Simulation summary

CsRhSe2 [R3m], (11-20) surface, 5.8 Å film by DFT-LDA (remark: doubtful: the gap is so narrow that the bands may be crossed or inverted) -> calculated E_gap 0.11 eV
Cu2CoBr4 [I-42m], (101) surface, 4.9 Å film by r2SCAN+rVV10 -> magnetic moment 0.43 μ_B/atom
NiAl2O4 [Fd-3m], Mo substituting for Ni, 1 in 4 by rev-vdW-DF2 -> N(E) within ~0.4 eV of E_F 0.507 states/eV per atom, degree of spin polarisation around E_F -61.59 %, total spin moment m_s of the cell 4.319 μB, highest spin magnetic moment among all atomic sites 1.286 μB
lanthanum platinum selenide (La₂PtSe) [P6₃/mmc, No. 194], (112̄0) face, 6.2 Å slab by r²SCAN -> mean nearest-neighbour distance 2.892 Å, film thickness t from the outermost nuclear positions 4.124 Å, shortest interatomic contact 2.797 Å